DFT results

## (110)-oriented MnFe2Si surface in Fm-3m, no. 225, 7.8 Å film
PBEsol results
remark: doubtful
vacuum work function: 4.93 eV

## (10-10)-oriented CuZn surface in R-3m, no. 166, 5.3 Å film
WC results
vacuum work function: 4.19 eV

## (100)-oriented Zr2N surface in P42/mnm, no. 136, 5.4 Å film
PBE results
vacuum work function: 2.57 eV

## (0001)-oriented delta-Ni2Al3 surface, 19.7 Å film
PBE results
vacuum work function: 4.24 eV

## (10-10)-oriented δ′-NbN surface, 7.7 Å film
PBEsol results
vacuum work function: 3.63 eV
experiment: NbN (phase not stated): work function = 3.92 eV

## (10-10)-oriented HfZr2N3 surface in P-3m1, no. 164, 8.3 Å film
PBEsol results
vacuum work function: 3.79 eV

## (100)-oriented AuCuSn8 surface in C222, no. 21, 9.7 Å film
PBEsol results
vacuum work function: 4.34 eV

## W2MoGe2Si4 in Imm2, (010) surface, 19.6 Å film
r²SCAN results
vacuum work function: 4.93 eV

## (010)-oriented ordered W0.75Mo0.25Si2 surface in Immm, no. 71, 7.9 Å film
r²SCAN results
vacuum work function: 4.61 eV

## (001)-oriented TiCu2 surface in Cmcm, no. 63, 4.4 Å film
LDA results
remark: doubtful: this method may have relaxed the cell to another structure than the given one
vacuum work function: 4.75 eV

## (110)-oriented beta-CoAl surface, 8.1 Å film
r²SCAN results
vacuum work function: 4.92 eV

## (001)-oriented fcc Fe surface in Fm-3m, no. 225, 5.2 Å film
PW91 results
remark: not the ground state
vacuum work function: 4.75 eV
experiment: Fe (γ, Fm-3m): work function = 4.31 eV (thermionic)

## (111)-oriented LaIn3 surface in Pm-3m, no. 221, 5.5 Å film
PBE+D3(BJ) results
vacuum work function: 3.36 eV

## W2GeSi in P-6m2, (11-20) surface, 9.4 Å film
PBEsol results
vacuum work function: 4.60 eV

## HfTe2 in P-3m1, no. 164, two-dimensional (2D) nanosheet, 3 layers
revPBE results
vacuum work function: 4.63 eV

## (10-10)-oriented Re3Co surface in P63/mmc, no. 194, 13.8 Å film
PBEsol results
vacuum work function: 4.85 eV

## (100)-oriented NbAs surface in I41md, no. 109, 6.9 Å film
r²SCAN results
vacuum work function: 4.65 eV

## CoNiGeSi in Pmc21, (010) surface, 11.6 Å film
PBEsol results
vacuum work function: 4.45 eV

## (100)-oriented ordered W0.5Mo0.5 surface in Cmmm, no. 65, 7.8 Å film
PBE results
vacuum work function: 3.41 eV

## (100)-oriented La2PtAlSi2 surface in Imm2, no. 44, 6.4 Å film
PBE results
vacuum work function: 3.70 eV

## (11-20)-oriented TaNbCN surface in R3m, no. 160, 4.7 Å film
PBEsol results
vacuum work function: 4.19 eV

## (001)-oriented C49 TiSi2 surface, 8.9 Å film
PBEsol results
vacuum work function: 4.55 eV
experiment: TiSi2 (Fddd): work function = 4 eV

## TaNb in Cmmm, (010) surface, 9.3 Å film
PBEsol results
vacuum work function: 4.74 eV

## (10-10)-oriented ordered Ta0.5Nb1.5VN3 surface in P-62m, no. 189, 8.7 Å film
MS2 results
vacuum work function: 4.20 eV